Formula; Symmetry; System; Method; Remark; Mean in-plane stress (negative in compression) [GPa]
In3AlO6; R3; +2.4% biaxial strain in the (0001) plane, other dimensions held; DFT (PBE); -; 9.325
monoclinic Pb1 Se1 Sn1 Te1; P21/m; (100) biaxial strain, ε = +2.4%; DFT-LDA; -; 2.086
Ag11CuSn4; Pmm2; -2.4% biaxial strain in the (001) plane; DFT (PBE); -; -2.859
monoclinic Ge2 N4 Si1; P21/m; (010) biaxial strain, ε = -2.4%; DFT (PBE); -; -10.94
monoclinic ordered Sn0.25Si0.75O2; C2; (001) biaxial strain, ε = -3.6%; MACE-MPA-0 (machine-learned potential); -; -1.246
monoclinic ordered Si0.5Ge0.5; Cm; (010) biaxial strain, ε = -2%; DFT (PBEsol); -; -3.812
orthorhombic Ca1 O6 Sr1 Ti2; Amm2; (001) biaxial strain, ε = -3%; DFT (r2SCAN); -; -12.37
trigonal ordered Sn0.25Ge0.625Si0.125; P3m1; (0001) biaxial strain, ε = -2.4%; DFT (PBEsol); -; -3.649
MgYAuPb; F-43m; +1% biaxial strain in the (001) plane; AM05; -; 0.511
orthorhombic Ag6 Cu6 Sb1 Sn3; Pmm2; (001) biaxial strain, ε = -1.5%; DFT (PBEsol); -; -1.120
α-silicon nitride; -; (0001) biaxial strain, ε = +3%; DFT (PBE); -; 13.37
orthorhombic Cl1 Cu1 In1 P1; I212121; (001) biaxial strain, ε = +2%; DFT (PBEsol); doubtful; 1.292